Calculated properties

Within LAK on r2SCAN geometries, 4H-SiC (space group P6₃mc) in which Sn replaces 2.08% of the C atoms (1.0×10²¹ cm⁻³) (neutral dopant in a periodic supercell, hexagonal site with 4 Si neighbors, undoped r2SCAN lattice parameters, 3m site symmetry, without SOC) (remark: not checked against measurements; another form is close in energy, and other methods may prefer it; the valence band edge is ill-defined) is found to have a theoretical mean energy of the Sn p level in the gap (above the valence band edge) of 0.69 eV, a theoretical bottom of the Sn p level in the gap (above the valence band edge) of 0.54 eV, a theoretical top of the Sn p level in the gap (above the valence band edge) of 0.84 eV, an occupancy f of the Sn-p gap level of 100 % and a share on Sn of the Sn p level in the gap of 34 %.

Within non-spin-polarized r2SCAN+rVV10//rev-vdW-DF2 in VASP, the bond scission of adsorbed CH3CNHC that gives CH3CNC* and H* on ruthenium (0001) (remark: the same calculation in rev-vdW-DF2 missed its lab check; these minima needn't be the lowest) is found to have a ΔE‡_fwd relative to the local minimum adjoining the TS on the reactant side of 1.090 eV and a reverse E_a from the product-side minimum next to the TS of 0.880 eV.

Within detailed balance with unit sticking on r2SCAN+rVV10//rev-vdW-DF2, Ni(CO)4 adsorbed on the (111) facet of NiSi2 with Si as the terminating layer (remark: the same calculation in rev-vdW-DF2 missed its lab check on binding energies) is found to have a log₁₀ of the desorption rate coefficient in s⁻¹ at 200 °C of 12.1, a log₁₀ of the desorption rate coefficient in s⁻¹ at 300 °C of 12.7 and a log₁₀ of the desorption rate coefficient in s⁻¹ at 400 °C of 13.1.

Within ωB97M-V//PBE0-D3(BJ), the gas-phase reaction WOF4 + NH3 → WOF3(NH2) + HF (remark: not checked against measurements) is found to have a ΔH_rxn at 298 K of 54.6 kJ mol⁻¹, a ΔG_rxn at 298 K and 1 bar of 53 kJ mol⁻¹, a ΔG_rxn at 500 K and 1 bar of 51 kJ mol⁻¹ and a ΔG_rxn at 700 K and 1 bar of 47 kJ mol⁻¹.

Within DFT-HSE06, Te_Si in diamond cubic elemental silicon (charge +1, spin 1/2, about Td symmetry, nucleus: Si with 4 Si at 2.35 to 2.36 Å, 3.87 Å from the atom with the most spin, mean of 12 alike) (remark: probably depends on the cell's size; sensitive to the k-mesh) is found to have a N↑ − N↓ in the atom's Voronoi cell of 0.008 electrons and a net p-electron spin within the atom's projector augmented-wave sphere of 0.001 electrons.

Within PBEsol on rescaled r2SCAN geometries, a free-standing 1.83 nm thick (110) film of Al [Fm-3m] (13 atomic layers) is found to have a Fermi-level DOS per atom of 0.426 states/(eV atom).

scission of SiCl3I* into SiCl2I* and Cl* on the (100) face of the δ phase of Ni2Si terminated by Ni (axes b < a < c) was studied in harmonic transition-state theory on rev-vdW-DF2 (remark: this method missed its lab check on barriers; a bond is so stretched that an adsorbate may be little more than its pieces; the saddle is mainly another motion than the bond's breaking), where its log10 of the reverse rate coefficient in s⁻¹ per surface site at 300 °C, for unit coverages of the reacting species equals -3.4.

monoclinic HfO2, space group P21/c, with Al on 6.25% and Ta on 6.25% of cation sites (zero stress, one Hf28Al2Ta2O64 special quasirandom structure (SQS)) was studied in r2SCAN+rVV10 (remark: not checked against measurements), where its K_VRH equals 207 GPa and its Hill-averaged shear modulus equals 98 GPa.

The reaction In(CH3COO)* + CH3COOH(g) → In(CH3COO)2* + H* (on O) at a top In atom (originally bonded to 5 O) on clean bixbyite In2O3(111) (cell area 1.78 nm²) was studied in r2SCAN+rVV10 (remark: not checked against measurements; a state may be metastable), where its reaction energy for uptake of the ligand equals -1.10 eV.

An inhibitor layer of HCOOH (bound by HCOOH → CHO2* + ½ H2) on pristine (100) surface of TiN (surface cell area 1.78 nm², 0.6 molecules nm⁻²) was studied in r2SCAN+rVV10 (remark: its electronic state is in doubt), where its projected vdW area of the molecules per unit surface area, overlaps counted once equals 0.08, its diameter of the largest opening between the molecules equals 13.8 angstrom and its average adsorbate height above the surface (to the top atom of each molecule) equals 3.7 angstrom.

Within ωB97X-D3(BJ), the product-side complex on the gas-phase ligand-exchange pathway from RhF6 + Al(CH3)3 to Rh(CH3)F5 + Al(CH3)2F (spin-3/2 state) is found to have a relative entropy at 298 K and 1 bar (vs. separated reactants) of -115.7 J/(mol K), a r(F-Al) for the shorter additional inter-reactant bond of 1.76 angstrom, a bond order (Mayer) of the shorter extra fluorine–aluminum bond joining the two reactants of 0.70, a F···Al separation in the longer of the additional bonds joining the reactants of 1.90 angstrom, a Mayer BO (F-Al, longer additional reactant–reactant bond) of 0.44 and a sum of Hirshfeld atomic charges Σq over the fragment from reactant 1 of -0.54 e.

The reaction Si-N + HF → Si-F + H-N of one molecule with one Si-N bond in silicon-rich hydrogenated amorphous silicon nitride (SiN:H) with 13% H (modelled as Si52N56H16) (at one 1.75 Å bond picked for a low transition state, with the attacked Si bonded to 3 N and 1 Si, and the leaving N to 3 Si at angles of 113° and 116° to the bond) was studied in r2SCAN+rVV10 (remark: this method missed its lab check on reaction energies; the glass is a bond-switching model; the attacked bond doesn't fully break), where its reaction free energy (25 °C, 1 bar of each gas) equals -0.36 eV, its reaction free energy (400 °C, 1 bar of each gas) equals 0.22 eV and its reaction free energy (900 °C, 1 bar of each gas) equals 0.97 eV.

CH3CHCHC(CH3)O(ads) → CH3CCHC(CH3)O(ads) + H(ads) on RhAl(110) with mixed Al/Rh termination was studied in RPBE//rev-vdW-DF2, where its activation energy from the adsorbed reactant equals 0.85 eV and its E_a,app (from the gas-phase reactant) equals 0.62 eV.

Within r2SCAN+rVV10 with HSE06 band edges, Pd_i in hexagonal boron nitride (remark: a lower state may be missing) is found to have a lowest stable charge state of -2 e.

Within transition-state theory on r2SCAN+rVV10, the reaction O-H* + Ru(EtCp)2 → O-Ru(EtCp)* + EtCpH (Ru(EtCp)2 = bis(ethylcyclopentadienyl)ruthenium) at a full inhibitor layer of (diethylamino)trimethylsilane (bound by SiMe3(NEt2) + H* → SiC3H9* + C4H11N; 2.8 per nm²), less one molecule per cell, on amorphous SiO2 with 4.1 OH per nm² (1.45 nm² cell, gas at 10 Pa) (remark: not checked against measurements; one patch of a glass that a learned potential made; the slab has a lower form; with estimated vibrations) is found to have an Arrhenius activation energy of the surface reaction starting from the adsorbed state at 250 °C of 2.34 eV, a log10 of the prefactor of the reaction from the adsorbed state in s⁻¹ at 250 °C of 11.1, a log10 of the first-order rate constant for reaction of the adsorbed species, in s⁻¹, at 250 °C of -11.5, a log10 of the backward rate constant (s⁻¹) at 250 °C of 5.6, an Arrhenius desorption energy E_des of the gaseous product, T = 250 °C of 1.14 eV and a log10 A (s⁻¹) for desorption of the gaseous product at 250 °C of 17.7.

Within r2SCAN+rVV10, the reaction SiH2CH3* → SiH* + CH4(g) (elimination from an adsorbed fragment; the group's CH3 leaves with one of its own H atoms) at the two atoms of one dimer (Ge-SiH2CH3 and Ge-H) on H/Ge(001)-(2×1), H-covered everywhere but the reaction site (surface supercell of 2.56 nm²) is found to have a d(C–H) at the TS (bond formed) of 1.52 angstrom, a R(Si-C) in the transition-state geometry, bond broken of 2.26 angstrom, a R(Si-H) in the transition-state geometry, bond broken of 1.52 angstrom and a lower bound on the imaginary frequency of the transition state of 1176 cm^-1.

Within r2SCAN+rVV10, tetragonal (P42/nmc) ZrO2 with uncompensated vacancies on 3.12% of the O sites (clamped to the polar phase's (001) plane at +2% biaxial strain, in its own lowest orientation, Zr32O62 cell) (remark: the atoms moved further after the cell was relaxed, which leaves some stress) is found to have an average Bader charge per Zr atom of 2.62 e and an average Bader charge per O atom of -1.35 e.

WF6 on amorphous HfO2 with fluorine at 6.7 per nm² (undissociated, 0.84 molecules/nm²) was studied in r2SCAN+rVV10 (remark: one small patch, and a learned potential made the glass; the surface is metastable, as it has a lower form; a bond of the surface opens), where its energy cost of deforming the surface to its adsorbed geometry equals 4.56 eV, its E_def(adsorbate) equals 4.26 eV, its interaction energy between the distorted adsorbate and distorted surface equals -10.53 eV and its non-local dispersion part of the adsorption energy equals -0.51 eV.

Within rev-vdW-DF2, MoO2Br2 on Mo(110) with 6.2 preadsorbed O atoms per nm² (A = 1.12 nm²) (remark: the layer rearranges into a higher form than its reference, and a lower one may exist; it may split as it lands) is found to have a q_Bader(ads) of -2.19 e, a change in work function due to adsorption of -0.13 eV and a highest adsorbate normal-mode frequency (harmonic approximation) of 516 cm^-1.

Within DFT-r2SCAN, an In atom (bonded to 5 O; 3.41 Å from the defect) at interstitial H (charge -1; as a hydroxyl; nearest metals Ga at 2.4 Å, Zn at 2.5 Å, In at 2.6 Å, Zn at 2.7 Å and Ga at 3.1 Å) in amorphous In-Ga-Zn oxide (In:Ga:Zn = 2:1:1) (remark: not checked against measurements; a learned potential made the glass; metals trap two of the electrons, and in HSE06 such forms are almost never as stable as charge +1; includes a lasting rearrangement of the glass; without the cell's charged background, about 0.2 eV higher per unit of positive charge; with the core hole its sign may differ) is found to have an initial-state In 1s binding energy relative to the average for indium in the defect-free film of 0.03 eV and an initial-state indium 1s core-electron binding energy minus that of the same atom without the defect of 0.06 eV.

Within RPBE//rev-vdW-DF2, the decomposition of adsorbed MoO(NH2) to adsorbed MoO and NH2 over the Mo/N-terminated (001) surface of β-Mo2N is found to have an activation energy from the adsorbed reactant of 1.35 eV.

oxygen-deficient Sc-doped rutile TiO2 (2 Ti-site Sc and 1 O vacancy in 8 f.u.) (lowest-energy configuration found, (110) film under +2% biaxial strain, space group Cm, ideal rutile axes with a ≤ b, single domain at 0 K and constant strain) was studied in DFT-PBEsol (remark: the same calculation in r2SCAN+rVV10 missed its lab check; functionals disagree on whether it's polar; for one orientation of the dopants; the cell is polar, so this may be a frozen ferroelectric's response; undoped rutile TiO2 comes out much too soft), where its large-signal ε_r (E ⊥ film plane, ±1 MV/cm) equals 24.1, its P_ind normal to the film (E = 1 MV/cm, stiffer sense) equals 1.94 μC/cm² and its electrostatic energy density stored at 1 MV/cm in the dielectrically stiffer direction along the film normal equals 0.96 J/cm³.

Si2H6* → SiH3SiH2* + H* on the Si-terminated C54-TiSi2(111) surface was studied in harmonic transition-state theory on r2SCAN+rVV10//rev-vdW-DF2 (remark: the same calculation in rev-vdW-DF2 missed its lab check on barriers), where its log10(k_f/s⁻¹) at 200 °C equals 11.8, its log10(k_f/s⁻¹) at 300 °C equals 11.9, its log10(k_f/s⁻¹) at 400 °C equals 12.0, its log10 of the reverse rate coefficient in s⁻¹ per surface site at 300 °C, for unit coverages of the reacting species equals 9.2 and its log10 of the reactive uptake coefficient per gas-surface collision at T = 300 °C equals 0.0.

A Ga atom (bonded to 4 O at 1.79 to 1.87 Å) in a-In–Ga–Zn–O with cation ratio In:Ga:Zn = 1:1:2 (defect-free, melt-quenched sample 1) was studied in HSE06 on r2SCAN geometries (remark: such values missed their lab check; a learned potential made the glass), where its ⁷¹Ga quadrupole coupling C_Q (eQV_zz/h) equals 16.3 MHz.